Compound & Symmetry & Case & Theory & Remark & Result \\
\hline
amorphous indium gallium zinc oxide with an atomic ratio of In:Ga:Zn = 2:1:3 & - & O atom (bonded to 3 In and 1 Zn at 1.99 to 2.37 Å), defect-free, quenched sample 3 & r2SCAN with semicore states & such values missed their lab check; a learned potential made the glass & ¹⁷O quadrupolar coupling constant C_Q 2.18 MHz \\
wurtzite AlN with Ca on 25% of the cation sites and Ge on 25% of the cation sites & - & stress-free, one quasi-random Al24Ca12Ge12N48 cell, uniform polarization reversal through the layered hexagonal structure & LDA & the same calculation in r2SCAN+rVV10 missed its lab check; real films switch at far lower fields & intrinsic switching field from the maximum slope of the energy path, forward 30.6 MV/cm; intrinsic switching field from the maximum slope of the energy path, backward 28.3 MV/cm \\
adsorbate-free anatase TiO$_{2}$(001) & - & etch step (*Cl)2(*O)TiCl2 → the surface without it + TiCl4(g) (TiCl4 leaving; once the site has reacted with 4 HCl), 1.28 nm² cell & r2SCAN+rVV10 & not checked against measurements; it's only for a move to another site; the surface is metastable, as it has a lower form & energy change of the surface reaction up to the adsorbed products, without desorption 1.10 eV \\
sapphire (Al$_{2}$O$_{3}$) & - & Y$_\text{Al}$–Y$_\text{Al}$ complex, charge +2, spin 1, about C1 symmetry, nucleus: O with 3 Al at 1.87 to 2.02 Å, with the most spin & HSE06 & - & smallest-magnitude principal value of the ¹⁷O hyperfine tensor 32.1 MHz; intermediate-magnitude principal value of the ¹⁷O hyperfine tensor 32.2 MHz; ¹⁷O principal hyperfine coupling constant (largest in magnitude) -132 MHz; core-polarisation term of the isotropic ¹⁷O HFCC 46.1 MHz \\
elementary step SiI$_{2}$* → SiI* + I* on Si-terminated MoSi$_{2}$(10$\bar{1}$1) (hexagonal phase) & - & - & harmonic transition-state theory on rev-vdW-DF2 & this method missed its lab check on barriers & log10 of the reaction probability per incident gas molecule at 300 °C 0.0 \\
the gas-phase dissociative ionization e⁻ + PtCl2(cod) → PtCl2 + cod⁺ + 2 e⁻ & - & cod: 1,5-cyclooctadiene & PBE0-D3(BJ)//ωB97X-D3(BJ) & not checked against measurements & 0 K thermochemical limit for the reaction 11.77 eV \\
(0001) surface of β-Si$_{3}$N$_{4}$ covered with NH$_{2}$ (6.0 nm⁻²) and NH (6.0 nm⁻²) & - & reaction N-Al(NH2)(OiPr)* + NH3 → N-Al(NH2)2* + iPrOH (co-reactant's ligand exchange; following N-H* + AlMe2(OiPr) → N-AlMe(OiPr)* + CH4 and then N-AlMe(OiPr)* + NH3 → N-Al(NH2)(OiPr)* + CH4; the grafted Al is bonded to one N and two NH2 of the surface), 1.50 nm² cell & r2SCAN+rVV10 & other bonds change too & ΔZPE (adsorbed reactants → transition state) 0.00 eV \\
second intermediate in the aqueous cleavage of the Si-O bond of Si(OSiH3)3-OSiH3 (a cluster model of SiO2) by HF with H3PO4 & - & 3 further explicit waters, etchant at 1 mol/L, its parts already together, associative path; at this point: adduct & B3LYP-D4/C-PCM & - & Si-O bond distance (bond to the leaving group) 1.917 angstrom; interatomic distance between Si and F in the new bond 1.692 angstrom; angle between the newly formed bond and the leaving-group bond 177 deg \\
neutral Si–N hydrolysis of SiF$_{3}$-NHSiH$_{3}$ (Si3N4 cluster model) in water & - & no further explicit waters, etchant at 1 mol/L, associative path & LC-ωPBE-D3(BJ)/SMD//B3LYP-D4 & this method missed its lab check; the change with temperature is unreliable; ωB97M-V's Si-N barriers are far below those from measured etch rates & per-bond log10 TST rate (rate in s⁻¹) in water alone at T = 80 °C -3.0; per-bond log10 TST rate (rate in s⁻¹) in water alone at T = 160 °C -0.9 \\
Rh(Me-amd)(CO)$_{2}$* → Rh(CH$_{3}$NC(CH$_{3}$)NCH$_{2}$)(CO)$_{2}$* + H* on Rh(111) with 7.6 CO nm⁻² preadsorbed & - & 1.57 nm² cell, Me-amd: N,N'-dimethylacetamidinate & harmonic transition-state theory on optB88-vdW//rev-vdW-DF2 & the same calculation in rev-vdW-DF2 missed its lab check on clean surfaces' barriers; any barrier to entering the layer is left out; may be too fast, as any rise to the separated fragments isn't counted & log₁₀ of the reaction probability per gas-surface collision at 300 °C, without blocking by the layer 0.0 \\
sinoite (Si$_{2}$N$_{2}$O) & - & vanadium substituting for Si, net spin 2 μB at charge -1 and 3 μB at charge -2 & HISS & such values missed their lab check & luminescence band width at 0 K for capture of a hole by the defect with charge -2 0.63 eV \\
HfSiO4 & I41/amd & Fe on Hf's site, charge -1, spin 5/2, about D2d symmetry, nucleus: Fe with 8 O at 2.07 to 2.32 Å, part of the defect and with the most spin & r2SCAN on HSE06 geometries & transition-metal guests' couplings missed their lab check; the orbital term is left out, and may be large & ⁵⁷Fe Fermi contact coupling -17.9 MHz; axial component T of the ⁵⁷Fe hyperfine tensor (A∥ = a$_{iso}$ + 2T) -0.20 MHz \\
A-type La$_{2}$O$_{3}$ & - & Hf$_\text{La}$–Sr$_\text{La}$ complex, charge +1, spin 1/2, about C1 symmetry, nucleus: Hf with 5 O at 2.01 to 2.12 Å, part of the defect, 3.1 Å from the atom with the most spin & HSE06 & a lower, rearranged state exists; the isotropic part lacks core polarization & A$_{iso}$(¹⁷⁷Hf) -11.9 MHz; axial part (A∥ − A$_{iso}$)/2 of the ¹⁷⁷Hf hyperfine tensor -0.44 MHz \\
Zr on Mo's site beside an adatom of H in free-standing monolayer 2H-MoTe2 & - & - & dielectric-dependent range-separated hybrid r2SCAN & a charge is only barely stable & stable charge state at midgap Fermi level -1 e; highest stable charge state 1 e; minimum stable charge state -1 e \\
cubic GaAs & - & Ni$_\text{i}$ center, in its lowest form at each charge & DD-r2SCAN & - & trap level E$_{t}$ − E$_{v}$ (+1/0) 0.36 eV; pressure derivative of the (+1/0) level position above the valence-band maximum 0 meV/GPa; pressure dependence of the (+1/0) level depth below E$_{C}$, d(E$_{C}$ − E$_{T}$)/dP 113 meV/GPa \\
hexagonal GaN & P6$_{3}$mc, No. 186 & substitutional F on the N site at a perfect basal ⟨a⟩ screw dislocation, Burgers vector 1/3⟨11-20⟩, line along ⟨11-20⟩, core structure: shuffle set, in the middle of a six-membered ring, one defect per 12.7 Å of line & r²SCAN & - & F nearest-neighbour distance at the dislocation core (q = +2) 1.96 angstrom; Löwdin Q(F), core site, charge state +2 -0.41 e; distance of the lowest-energy site from the dislocation core centre, charge state +2 1.8 angstrom; ΔV/V (Voronoi) of its most favorable site in the clean core (q = +2) 2.6 % \\